Calculated properties

Compound	Symmetry	Case	Functional	Remark	Result
Pt7Sb	Fm-3m	-	DFT (r2SCAN)	-	DOS within ~0.2 eV of EF 1.029 states/eV per atom
hcp Cd	-	-	DFT (PBEsol)	doubtful	DOS within ~0.2 eV of EF 0.224 states/eV per atom
AuGaO2	P63/mmc	-	DFT-LDA	-	DOS within ~0.2 eV of EF 0.060 states/eV per atom
Pt	Fm3̄m, no. 225	+2.4% biaxial strain parallel to (001)	DFT (PBE)	-	DOS within ~0.2 eV of EF 1.875 states/eV per atom; average Fermi velocity 4.051 10⁵ m/s; strain energy 11.63 meV per atom; mean biaxial stress (tension positive) 4.453 GPa